Computed values

Calculations on a shorted capacitor of polar (Pca21) Hf0.5Zr0.5O2 (111) between Ru(0001) electrodes (6 cation planes thick, ordered alloy, hcp Ru strained to fit the film, abrupt single-domain model, polarization counted from cubic fluorite, with 1/2 O removed for each outermost cation at its top interface, polarized toward the top interface) with RPBE on r2SCAN+rVV10 geometries (remark: not checked against measurements; includes any change in the interface's reconstruction) yield a reduction energy of the stoichiometric interface (relative to O2 at 0 K, uncorrected) of 3.05 eV per O removed. With RPBE on r2SCAN+rVV10 geometries, we obtain for a zero-bias junction of FE Hf0.5Zr0.5O2(001) (Pca2_1) with Ti-terminated TiN(111) on both sides (8 cation planes thick, ordered alloy, rock-salt TiN strained to fit the film, abrupt single-domain model, polarization counted from cubic fluorite, with 1/6 O removed for each outermost cation at its top interface, polarized toward the top interface) (remark: not checked against measurements; the reference film became distorted at an interface; includes any change in the interface's reconstruction) a reduction energy of the stoichiometric interface (relative to O2 at 0 K, uncorrected) of 5.37 eV per O removed. Calculations on an orthorhombic (Pca2_1) Hf0.5Zr0.5O2(001) ferroelectric capacitor with Mo(110) electrodes at zero bias (8 cation planes thick, ordered alloy, bcc Mo strained to fit the film, abrupt single-domain model, polarization counted from cubic fluorite, with 1 O removed for each outermost cation at its top interface, polarized toward the top interface) with LDA on r2SCAN+rVV10 geometries (remark: not checked against measurements; includes any change in the interface's reconstruction) yield a reduction energy of the stoichiometric interface (relative to O2 at 0 K, uncorrected) of 4.96 eV per O removed.